Calculated properties

ZnO, defect pair of gallium at the zinc position and an oxygen-site vacancy, net spin 1 μB at charge +2 and 0 μB at charge +1 | HISS (remark: one charge is never the lowest (negative U); the pair isn't bound at some charges) | configuration-coordinate difference ΔQ between the q = +2 and q = +1 equilibrium geometries 5.79 amu^½ Å | maximum ionic displacement between the +2 and +1 charge states 0.39 angstrom
aqueous oxidation of the Si-Si bond of SiH3-SiH3 (a cluster model of silicon) by H2O2 with H3O⁺, 3 further explicit waters, etchant at 1 mol/L, its parts already together, one-step oxidation | ωB97M-V/C-PCM//B3LYP-D4 (remark: this method missed its lab check) | Gibbs energy barrier ΔG‡ from separated reactants, Si-Si and O-O rupture with 2 Si-O bonds formed and 2 H transfers, 25 °C 140.0 kJ mol⁻¹
(110) ZnF2, ligand transfer F* + SiHCl(CH3)2 → H* + SiFCl(CH3)2, which hands H to a top Zn atom (originally bonded to 5 F), 1.65 nm² cell | RPBE//r2SCAN+rVV10 (remark: not checked against measurements) | adsorption energy before reaction (negative if bound) -0.01 eV | reaction energy ΔE = E(separated products) − E(separated reactants) -0.33 eV | E(adsorbed products) − E(separated reactants) -0.38 eV | desorption energy of the gaseous reaction product 0.05 eV
amorphous GaZnO_x (Ga/Zn = 1/1), O atom (bonded to 2 Ga and 1 Zn; 3.17 Å from the defect) at an O vacancy holding one H (charge -1; as H on metal; the missing O was bonded to 2 Ga and 1 Zn; nearest metals Ga at 1.7 Å, Ga at 2.0 Å, Zn at 2.2 Å, Ga at 3.6 Å and Ga at 3.6 Å) | HSE06 on r2SCAN geometries (remark: such values missed their lab check; a learned potential made the glass; metals trap two of the electrons) | nuclear quadrupole coupling constant C_Q of ¹⁷O 4.64 MHz